Task: estimate the r2SCAN meta-GGA result for BSi2As (space group I-42d, tetragonal) (+1% (100) biaxial strain, out-of-plane dimension fixed).
Answer: E_strain 2.732 meV per atom and average in-plane stress (σxx + σyy)/2 (tensile > 0) 2.641 GPa

Q: What does PET-OMat-S (machine-learned potential) give for stannite Cu2MnSnS4 (space group I-42m) (+1.5% biaxial strain in the (110) plane, other dimensions held)?
A: The E_strain is 4.277 meV per atom and the average in-plane stress (σxx + σyy)/2 (tensile > 0) is 2.150 GPa.

Task: estimate the r2SCAN meta-GGA result for AgAuSn8 (space group C222, orthorhombic) (-1% (100) biaxial strain) (remark: doubtful).
Answer: E_strain 1.598 meV per atom

Q: What does MACE-MPA-0 (machine-learned potential) give for Zn2SSe (space group P3m1) (+2.25% uniaxial strain along [0001])?
A: The E_strain is 3.678 meV per atom and the uniaxial stress σ (positive in tension) is 2.372 GPa.

Q: What does DFT (PBEsol) give for wurtzite ZnSe (space group P63mc) (-1.5% biaxial strain in the (10-10) plane)?
A: The E_strain is 3.988 meV per atom and the average in-plane stress (σxx + σyy)/2 (tensile > 0) is -1.788 GPa.

Task: estimate the PET-MAD-S 1.6 (machine-learned potential) result for cubic Laves phase TiCo2 ([001], [110] shear strain component = +5.4%).
Answer: E_strain 12.14 meV per atom and stress in shear 5.976 GPa

Task: estimate the r2SCAN meta-GGA result for Ga2B4As3Sb3 (space group P3m1, trigonal) (+2% (0001) biaxial strain).
Answer: E_strain 10.20 meV per atom and average in-plane stress (σxx + σyy)/2 (tensile > 0) 4.163 GPa

Task: estimate the PBEsol+D3(BJ) result for NaH2N (space group P-421m, tetragonal) (-1.5% (001) biaxial strain).
Answer: E_strain 0.854 meV per atom and average in-plane stress (σxx + σyy)/2 (tensile > 0) -1.055 GPa